Computed values

We ran r2SCAN on HSE06 geometries on a substitutional Cl impurity at the O site paired with a substitutional Y impurity at the Zr site in monoclinic ZrO2 (charge +1, spin 1/2, on the O site with 3 Zr at a mean 2.09 Å, about C1 symmetry, nucleus: Zr with 7 O at 2.04 to 2.28 Å, 2.21 Å from the atom with the most spin) (remark: this charge is never the stable one; the isotropic part is numerically unsure by about 3 MHz; the isotropic part lacks core polarization; in a test radical the isotropic part was over 25% off the all-electron value) and found that its ⁹¹Zr Fermi contact term A_iso is 6.41 MHz. When W on Hf's site next to interstitial H in HfZrO4 (Pc) (polar orthorhombic phase, Hf and Zr in alternate (001) planes, charge 0, spin 1/2, about C1 symmetry, nucleus: Zr with 7 O at 2.04 to 2.26 Å, 3.49 Å from the atom with the most spin) is calculated with DD-PBE0 on HSE06 geometries (remark: hardly checked against measurements for such a metal; the isotropic part is numerically unsure by about 3 MHz; the isotropic part lacks core polarization), the ⁹¹Zr Fermi contact term A_iso is -9.46 MHz.